DFT results

Formula & Space group & Case & Method & Remark & Result \\
\hline
monoclinic HfO2 & P21/c & F on O's site next to La on Hf's site, charge -2, on the O site with 3 Hf at 2.04 to 2.14 Å & r²SCAN & such values missed their lab check, which had only other elements; the frozen core may make Hf's shifts 10 to 20% too large & initial-state Hf 4f binding-energy shift from the perfect crystal (one atom 2.4 Å from the defect's centre) -0.44 eV; initial-state Hf 4f binding-energy shift from the perfect crystal (one atom 2.5 Å from the defect's centre) -0.56 eV; initial-state Hf 4f binding-energy shift from the perfect crystal (one atom 3.4 Å from the defect's centre) -0.26 eV; initial-state Hf 4f binding-energy shift from the perfect crystal (one atom 4.0 Å from the defect's centre) -0.53 eV \\
hafnon (HfSiO$_4$) & - & H$_{\mathrm{i}}$–V$_{\mathrm{O}}$, in the q = +1 charge state & r²SCAN & such values missed their lab check, which had only other elements; the H fills the vacancy; the frozen core may make Hf's shifts 10 to 20% too large & initial-state Hf 4f binding-energy shift from the perfect crystal (one atom 2.3 Å from the defect's centre) 0.58 eV; initial-state Hf 4f binding-energy shift from the perfect crystal (one atom 2.5 Å from the defect's centre) 0.45 eV \\